Computed values

GGA-PBEsol run on Li2SnO3 [Cmc21, #36] finished: electron effective mass = 0.44 electron masses
GGA-PBEsol run on Hf3SnO8 [P-4m2, #115] finished: electron effective mass = 0.44 electron masses
optB88-vdW run on ordered CuGa0.5Al0.5O2 [P-3m1, #164], +0.8% biaxial strain in the (0001) plane finished: electron effective mass = 0.53 electron masses
GGA-PBEsol run on BaSrYNbO6 [I-4, #82] (remark: doubtful) finished: electron effective mass = 0.88 electron masses
rVV10 run on C20H12As4S4 [C2/c, #15] finished: electron effective mass = 2.81 electron masses
r²SCAN run on Ag3InAl2Se6 [I-4, #82], at 4 GPa finished: electron effective mass = 0.15 electron masses
GGA-PBEsol run on Na3Cu3P2S8 [P1] finished: electron effective mass = 0.30 electron masses
rVV10 run on C2Cl2FNS [P212121], +3.6% biaxial strain in the (001) plane, other dimensions held finished: electron effective mass = 2.80 electron masses